Calculated properties

SOGGA run on Zr2AuC [R-3m] finished: formation energy from the elements = -0.70 eV atom⁻¹
r2SCAN run on TiMoSiGe [Pmm2] finished: formation energy from the elements = -0.27 eV atom⁻¹
SCAN+rVV10 run on Ti4AlGe [#97] finished: formation energy from the elements = -0.45 eV atom⁻¹
rev-vdW-DF2 run on HfPt2Ag [#123] (remark: doubtful: it includes the strain energy of another functional's geometry) finished: formation energy from the elements = -0.78 eV atom⁻¹
SevenNet-0 (machine-learned potential) run on ReB3 [#166] (remark: doubtful: it relaxed to a cell whose proportions differ from the given one's by over 8%) finished: formation energy from the elements = -0.19 eV atom⁻¹
RPA@r2SCAN run on NaSrScF6 [P312] finished: formation energy from the elements = -3.91 eV atom⁻¹
PBEsol run on BaCe2Se3 [#164] finished: formation energy from the elements = -1.84 eV atom⁻¹
RPA@r2SCAN run on Rb2LaScS4 [#10] finished: formation energy from the elements = -2.09 eV atom⁻¹
HSE06 run on MnGa2S4 [I-4] finished: formation energy from the elements = -0.94 eV atom⁻¹
r2SCAN+D3(BJ) run on LiCa2SbO [#123] finished: formation energy from the elements = -1.96 eV atom⁻¹
PBEsol run on W4AuSnC2 [#187] finished: formation energy from the elements = 0.18 eV atom⁻¹
MACE-MPA-0 (machine-learned potential) run on LuZr2N3 [#139] finished: formation energy from the elements = -1.82 eV atom⁻¹